Calculated properties

Formula  Symmetry  Theory  Remark  Result
WP3O9  Cc  r2SCAN+U  -  bandgap pressure coefficient αP 3.4 meV/GPa; computed band gap volume deformation potential -0.17 eV; computed aV (lowest direct gap) 0.87 eV; volume scaling exponent of the magnetic moment 0.00; hydrostatic bulk modulus 49.4 GPa
rhombohedral ZrCu₄ZnAl₂  No. 166  DFT-r2SCAN  -  volume-normalised absorption cross-section of a small spherical particle in water over 400–700 nm 16 μm²/μm³; volume-normalised absorption cross-section of a small spherical particle in water over 700–1350 nm 5.5 μm²/μm³
Ba2HfTaO6  Fm-3m  DFT-r2SCAN  -  second-order elastic constant C11 355 GPa; second-order elastic constant C12 96.2 GPa; second-order elastic constant C44 82.6 GPa
orthorhombic BaMnS₂  No. 63  r2SCAN+rVV10  -  magnetization M 0.00 Bohr magnetons per atom
tetragonal FeNi₄Rh₄  No. 139  DFT-r2SCAN  -  imaginary part of the dielectric constant due to interband transitions at 0.5 eV 138; imaginary part of the dielectric constant due to interband transitions at 0.75 eV 80; imaginary part of the dielectric constant due to interband transitions at 1 eV 57; imaginary part of the dielectric constant due to interband transitions at 1.25 eV 49; imaginary part of the dielectric constant due to interband transitions at 1.5 eV 42; imaginary part of the dielectric constant due to interband transitions at 2 eV 29
PtGaGe  F-43m  DFT-r2SCAN  -  unscreened free-electron (Drude) plasma energy 6.96 eV; lowest plasmon frequency 15.60 eV; LSPR quality factor −ε′/ε″ (λ = 633 nm) 0.40; solar absorptance of an opaque sample 35 %; luminous transmittance T_lum for a 10 nm thin film 30 %; average interband ε₂ between 800 and 2500 nm 19
C6H6BNO4  P21/c  DFT-HSE06  -  computed minimum direct energy gap 3.50 eV; computed fundamental gap including spin–orbit effects 3.45 eV
Mn3B7O13Br  F-43c  r2SCAN+U  -  max. atomic-sphere spin moment ms 4.21 μ_B; splitting between spin-up and spin-down bands averaged over the top 1 eV of filled states 0.002 eV; average spin splitting in the lowest 1 eV of unoccupied states 0.001 eV; altermagnetic stabilisation energy, min E_other − min EAM 2.6 meV per magnetic atom
monoclinic GaZrBr₇  No. 7  r2SCAN+rVV10 shifted to the HSE06 gap  -  direct absorption onset at α = 1 μm⁻¹ 4.13 eV; computed optical absorption onset relative to Eg 0.07 eV; direct absorption onset at α = 10 μm⁻¹ 4.22 eV; absorption coefficient at 589 nm from direct transitions 0.00 per μm; maximum theoretical PV efficiency for a 0.5-micrometer-thick absorber (direct absorption only) 0.0 %
orthorhombic YCoSi₂  No. 63  DFT-r2SCAN  -  Fermi-level density of states 0.44 per eV per atom
monoclinic MnPdTe₄  No. 10  r2SCAN+rVV10  -  magnetization M 0.57 Bohr magnetons per atom
C13H10BrNO2  P-1  r2SCAN+rVV10  -  second-order elastic constant C45 -1.1 GPa; second-order elastic constant C46 -2.2 GPa; second-order elastic constant C56 -0.2 GPa
rhombohedral Pt₂CuSn₄  No. 166  DFT-r2SCAN  -  platinum 5d density of states at the Fermi energy per eV per platinum atom 0.19; copper 3d density of states at the Fermi energy per eV per copper atom 0.14; tin 5s density of states at the Fermi energy per eV per tin atom 0.085; tin 5p density of states at the Fermi energy per eV per tin atom 0.33
tetragonal Fe₄Pd₁₅Bi  No. 123  DFT-r2SCAN  -  saturation magnetization 0.70 T; spin polarization at the Fermi level -51 %
rhombohedral Sc₂Zr₂Ir₃  No. 166  DFT-r2SCAN  -  imaginary part of the dielectric constant due to interband transitions at 0.5 eV 8.1; imaginary part of the dielectric constant due to interband transitions at 0.75 eV 9.7; imaginary part of the dielectric constant due to interband transitions at 1 eV 12; imaginary part of the dielectric constant due to interband transitions at 1.25 eV 16; imaginary part of the dielectric constant due to interband transitions at 1.5 eV 21; imaginary part of the dielectric constant due to interband transitions at 2 eV 22
triclinic MgMn₄Ta₄Nb₄O₂₄  No. 1  r2SCAN+U shifted to the HSE06 gap  -  static refractive index n(0) 2.26; electronic contribution to the dielectric constant 5.09; RI at 589 nm 2.39; double refraction at long wavelengths 0.160; double refraction for 589 nm light 0.244; direct absorption onset at α = 1 μm⁻¹ 1.71 eV
orthorhombic Tl₂BaPaCl₈  No. 47  DFT-HSE06  -  computed minimum direct energy gap 3.12 eV
Ca2Ir2AlSn3  Cm  DFT-r2SCAN  -  average Ca Bader charge 1.39 e; average Ir Bader charge -2.18 e; average Al Bader charge 1.51 e; average Sn Bader charge 0.03 e
triclinic SrSn₄Te₆  No. 1  r2SCAN + spin-orbit coupling  -  spin splitting of the valence band 83 meV; magnitude of the conduction-band spin splitting 70 meV
tetragonal VFeRh₁₄  No. 123  DFT-r2SCAN  -  vanadium 3d occupation number per atom 3.7; centroid of the occupied V 3d PDOS (EF = 0) -2.36 eV; iron 3d occupation number per atom 6.4; centroid of the occupied Fe 3d PDOS (EF = 0) -3.65 eV; rhodium 4d occupation number per atom 8.2; centroid of the occupied Rh 4d PDOS (EF = 0) -3.08 eV
tetragonal Y₅Rh₂Ag  No. 140  DFT-r2SCAN  metallic, and in good metals electrons carry most of the heat  B/G 3.78; compressional wave velocity 3.71 km/s; shear wave velocity 1.64 km/s; average speed of sound 1.85 km/s; Debye temperature θD 189 K; minimum lattice thermal conductivity κ_min 0.46 W/(m·K)
YMg2PaS6  R3  r2SCAN + spin-orbit coupling  -  spin splitting of the valence band 56 meV; magnitude of the conduction-band spin splitting 32 meV
orthorhombic La₂RhIn₃  No. 25  DFT-r2SCAN  -  imaginary part of the dielectric constant due to interband transitions at 3 eV 13; imaginary part of the dielectric constant due to interband transitions at 5 eV 6.9
orthorhombic Sc₂Pd₅In  No. 55  DFT-r2SCAN  -  In NQCC (absolute value) 62.5 MHz; maximum indium nuclear quadrupole resonance (NQR) frequency 9.90 MHz
tetragonal La₂ZnAs₄  No. 119  DFT-r2SCAN  -  450 nm reflectance 38 %; 550 nm reflectance 35 %; 633 nm reflectance 35 %; 650 nm reflectance 35 %
triclinic C₉H₁₀Br₃NO  No. 2  r2SCAN+rVV10  -  second-order elastic constant C24 -0.6 GPa; second-order elastic constant C25 -0.1 GPa; second-order elastic constant C26 -0.4 GPa; second-order elastic constant C34 0.4 GPa; second-order elastic constant C35 2.0 GPa; second-order elastic constant C36 1.2 GPa
monoclinic NbFe₂Pt₈  No. 12  DFT-r2SCAN  -  mean Nb Bader volume 11.4 Å^3; mean Fe Bader volume 9.8 Å^3; mean Pt Bader volume 16.8 Å^3
orthorhombic BaSrAuGeSi₂  No. 69  DFT-r2SCAN  -  shear modulus 44.2 GPa; E-modulus 107 GPa; Poisson ratio 0.21; ρ 5.98 g/cc; hydrostatic bulk modulus 61.1 GPa; A^U 0.46
cubic Sc₄IrAl₁₂  No. 229  DFT-r2SCAN  -  average Sc Bader charge 1.37 e; average Ir Bader charge -4.50 e; average Al Bader charge -0.08 e
monoclinic Rb₂NaPuBr₆  No. 14  r2SCAN+rVV10  -  distance to the convex hull 22 meV/atom; cohesion energy 3.50 eV per atom; ρ 4.41 g/cc; formation energy E_f calculated with spin–orbit coupling (SOC) -1.947 eV per atom
ThPt2B2C  I4/mmm  DFT-r2SCAN  -  thorium 6d occupation number per atom 2.4; centroid of the occupied Th 6d PDOS (EF = 0) -3.76 eV; thorium 5f occupation number per atom 0.6; centroid of the occupied Th 5f PDOS (EF = 0) -2.36 eV; platinum 5d occupation number per atom 8.7; centroid of the occupied Pt 5d PDOS (EF = 0) -4.61 eV
BaSrPd3P3  Immm  DFT-r2SCAN  -  volume-normalised absorption cross-section of a small spherical particle in water over 400–700 nm 16 μm²/μm³; volume-normalised absorption cross-section of a small spherical particle in water over 700–1350 nm 9.1 μm²/μm³